First-principles data

We ran SCAN+rVV10 on Hf2SiGeO8 in C222 (remark: doubtful) and found that its hole effective mass (harmonic mean over directions) is 4.505 m_0.

When HfRh4Zn2Ga in P4/mmm is calculated with DFT (LDA), the formation enthalpy is -0.76 eV atom⁻¹.

We ran r2SCAN+D3(BJ) on trigonal selenium (under uniaxial strain of +3% in the [0001] direction, other dimensions fixed) and found that its avg. NN distance r_NN is 2.395 Å, its shortest Se–neighbor distance in the first coordination shell is 2.395 Å and its maximum first-shell bond length around selenium is 2.395 Å.

When Cs2CdZnP2 in P-6m2, hexagonal is calculated with PET-OMat-S (machine-learned potential), the bulk modulus is 29 GPa.

When lead sesquioxide in P2_1/c, monoclinic (at 4 gigapascals) is calculated with DFT (LDA), the calculated band gap is 1.08 eV.

We ran MACE-MPA-0 (machine-learned potential) on In2Se5 in I4/m, tetragonal and found that its formation enthalpy is -0.34 eV atom⁻¹.

We ran DFT-r2SCAN on Cr2Ni in Fd-3m, cubic (lattice fixed to that of Cr2Ir) (remark: without LO-TO splitting) and found that its highest optical phonon frequency at Γ is 260 cm⁻¹.

When Y3AgZn2 in P4/mmm is calculated with DFT (LDA), the calculated band gap is 0.00 eV.

When AgNi in Pm-3m, cubic is calculated with DFT-PBEsol (remark: without LO-TO splitting), the highest optical phonon frequency at Γ is 225 cm⁻¹.

We ran DFT-r2SCAN on MgTaSb in P4/nmm, tetragonal and found that its DOS within ~0.2 eV of E_F is 0.621 states/eV per atom, its free-carrier plasma energy averaged over all directions is 2.399 eV, its Drude plasma frequency for light polarized in the basal plane is 2.721 eV, its free-carrier plasma energy in the c direction is 1.569 eV, its direction-averaged ρλ is 24.28 10⁻¹⁶ Ω m² and its ρλ figure of merit for basal-plane transport is 19.30 10⁻¹⁶ Ω m².

When W3Cr in Pm-3n, cubic is calculated with DFT-HSE06, the calculated band gap is 0.00 eV.

When Nb2TiSnS8 in P-1, triclinic (+3% [001] uniaxial strain) is calculated with rVV10, the mean atomic volume is 21.8 A^3/atom.

When La2Fe2Al2C in C2/m, monoclinic (ε_biax = -0.8% in the (001) plane) is calculated with DFT-HSE06, the mean atomic volume is 18.8 A^3/atom.

When BeHg2Zn2Se5 in I-4m2, tetragonal is calculated with PET-OMAD-S (machine-learned potential), the C44 is 32.73 GPa, the Poisson's ratio ν_H in the Hill approximation is 0.324, the v_L (polycrystal) is 3.714 km s⁻¹, the transverse wave speed c_T in a polycrystalline solid is 1.894 km s⁻¹ and the Debye temperature from elastic constants is 220.7 K.

We ran DFT-HSE06 on MnP-type WP in Pnma (+3% biaxial strain in the (001) plane) (remark: without LO-TO splitting) and found that its highest optical phonon frequency at Γ is 424 cm⁻¹.

When Lu2ScSn3O6 in C2/m, monoclinic is calculated with DFT-r2SCAN, the frequency of the lowest Γ-point optical mode (negative values denote imaginary frequencies) is 53.17 cm⁻¹.

We ran PET-MAD-S 1.6 (machine-learned potential) on HfTa3Ga4Sb4 in I4mm and found that its frequency of the lowest Γ-point optical mode (negative values denote imaginary frequencies) is 81.52 cm⁻¹.

We ran DFT-PBEsol on Ti2FeIr2PdAl2 in P-4m2, tetragonal (ε_biax = -2% in the (001) plane) (remark: without LO-TO splitting) and found that its highest optical phonon frequency at Γ is 366 cm⁻¹.

When Al5Ge in Cmmm, orthorhombic is calculated with DFT-PBEsol (remark: without LO-TO splitting), the highest optical phonon frequency at Γ is 309 cm⁻¹.

We ran MS2 on CdN6 in C2, monoclinic and found that its calculated minimum direct energy gap is 3.191 eV.

When SrAgSCl in P4/nmm, tetragonal is calculated with SCAN0, the calculated minimum direct energy gap is 3.155 eV.

When NbTiMo4 in Cmm2, orthorhombic is calculated with DFT-PBEsol, the mean atomic volume is 15.7 A^3/atom.

When HfSiC2 in Pmc2_1, orthorhombic is calculated with DFT-HSE06, the formation enthalpy is -0.22 eV atom⁻¹.

When Hf2NbGa in P4/mmm, tetragonal is calculated with DFT-HSE06, the frequency of the lowest Γ-point optical mode (negative values denote imaginary frequencies) is 100.8 cm⁻¹.